Simulation summary

We ran r²SCAN on V_Al near the interfaces of SiO2 on polar-terminated Al0.25Ga0.75N (0.6 Å into the Al0.25Ga0.75N from interface 1, the metal face, (0001), of Al0.25Ga0.75N against SiO2, at a site bonded to 3 N + 1 O) (remark: one site in one model; a metastable level in HSE06; includes a wider rearrangement of the stack; a broken-symmetry spin state; the same calculation in HSE06 missed its lab check) and found that its defect transition level (+1/0) above E_V of Al0.25Ga0.75N is 1.19 eV.

We ran TASK on an N dangling bond (backed by two Si) with added F near the interface of Si3N4 on the polar faces of Al0.25Ga0.75N (3.3 Å into the amorphous Si3N4 from interface 1, the metal face, (0001), of Al0.25Ga0.75N against Si3N4) (remark: one site in one model; one charge is only metastable; the glass itself may hold the carrier; a lower structure may be missing; the passivant doesn't stay bonded at the defect; the defect moves or rebonds away from this site; a nearby site is lower; a lower state of another sort isn't counted; the same calculation in HSE06 missed its lab check) and found that its defect transition level (0/-1) above E_V of Al0.25Ga0.75N is 0.65 eV.